First-principles data

ordered InAs₀.₂₅Sb₀.₇₅ (C2/m)
functional: r2SCAN meta-GGA
volume per atom: 26.9 Å^3/atom

CGaZr₂ (R3̄m)
functional: GGA-PBEsol
volume per atom: 16.5 Å^3/atom

ordered Si₀.₇₅Ge₀.₂₅S (C2)
functional: rev-vdW-DF2
volume per atom: 24.4 Å^3/atom

Mg₂Sn₂Sr (P4/nmm)
functional: r²SCAN+rVV10
volume per atom: 27.6 Å^3/atom

Al₃As₅B₂ (R3m)
functional: PET-OMAD-S (machine-learned potential)
volume per atom: 19.2 Å^3/atom

Bi₂GaZr₆ (P6̄2m)
functional: r2SCAN meta-GGA
volume per atom: 22.8 Å^3/atom

Hf₆PtSe₂ (P6̄2m)
functional: GGA-PBEsol
volume per atom: 19.0 Å^3/atom

Ag₃Mg₄Sn (R3̄m)
functional: GGA-PBEsol
volume per atom: 19.0 Å^3/atom